MeNH2 adsorbed on Ir(111), with a quarter layer of O in fcc hollows (2×2), coverage 0.98 per nm², intact by r2SCAN+rVV10 → net atoms-in-molecules (Bader) charge on the adsorbate 0.26 e, change in surface work function due to the adsorbate -1.06 eV
OH adsorbed on Rh(111) precovered with 6.0 CO per nm², 1.01 nm² cell by rev-vdW-DF2 → net QTAIM charge on the adsorbate -0.41 e, ΔΦ (after minus before adsorption) -0.32 eV, highest harmonic vibrational frequency of the adsorbate 3583 cm⁻¹
SiMeCl3 adsorbed on bare Mo(110), molecularly adsorbed at 0.89 per nm² by r2SCAN+rVV10 (remark: at best metastable, as a reacted form is lower in r2SCAN+rVV10) → net atoms-in-molecules (Bader) charge on the adsorbate -0.10 e, change in surface work function due to the adsorbate -0.83 eV
Ru(Me-amd)(CO)2 adsorbed on Ru(10-15), Me-amd: N,N'-dimethylacetamidinate by rev-vdW-DF2 → net QTAIM charge on the adsorbate -0.95 e, ΔΦ_ads at an area of 1.69 nm² per adsorbate -0.50 eV, highest harmonic vibrational frequency of the adsorbate 3060 cm⁻¹
atomic Cl adsorbed on Si-terminated C54-TiSi2(111) precovered with 3.7 N(CH3)2 per nm², 1.36 nm² cell by rev-vdW-DF2 → net QTAIM charge on the adsorbate -0.74 e, ΔΦ (after minus before adsorption) 0.31 eV, highest harmonic vibrational frequency of the adsorbate 231 cm⁻¹
AlMe2(OiPr) adsorbed on Si(100)-(2×1), with one OH and one H on each dimer, and every OH on the same side of the row, molecularly adsorbed at 0.85 per nm² by r2SCAN+rVV10 → net atoms-in-molecules (Bader) charge on the adsorbate 0.05 e, vacuum level shift upon adsorption 0.33 eV
SiH2(NHtBu)2 adsorbed on α-quartz SiO2(0001) with 9.7 geminal silanols per nm², coverage 0.70 per nm², intact by r2SCAN+rVV10 → net atoms-in-molecules (Bader) charge on the adsorbate 0.11 e, vacuum level shift upon adsorption -0.48 eV
adsorbed NH on the Mo–Si-terminated t-MoSi2(110) surface (t = tetragonal) by rev-vdW-DF2 → net QTAIM charge on the adsorbate -1.40 e, ΔΦ_ads at an area of 1.25 nm² per adsorbate -0.22 eV, highest harmonic vibrational frequency of the adsorbate 3369 cm⁻¹
Nb(NtBu)(NEt2)3 adsorbed on bare Cu(111), molecularly adsorbed at 0.67 per nm² by r2SCAN+rVV10 → net atoms-in-molecules (Bader) charge on the adsorbate 0.01 e, change in surface work function due to the adsorbate -1.06 eV
nitrogen adatom on the (110) face of NiAl with both aluminum and nickel in the terminating layer by rev-vdW-DF2 → net QTAIM charge on the adsorbate -1.93 e, ΔΦ_ads at an area of 0.94 nm² per adsorbate -0.09 eV, highest harmonic vibrational frequency of the adsorbate 602 cm⁻¹
Mo(OH)N adsorbate on the mixed molybdenum/nitrogen termination of beta-Mo2N(001) by rev-vdW-DF2 → net QTAIM charge on the adsorbate -0.78 e, ΔΦ_ads at an area of 1.08 nm² per adsorbate 0.03 eV, highest harmonic vibrational frequency of the adsorbate 3698 cm⁻¹
CoO(CH2CHCH2) adsorbed on Co(0001) by rev-vdW-DF2 → net QTAIM charge on the adsorbate -1.01 e, ΔΦ_ads at an area of 0.85 nm² per adsorbate -0.93 eV, highest harmonic vibrational frequency of the adsorbate 3077 cm⁻¹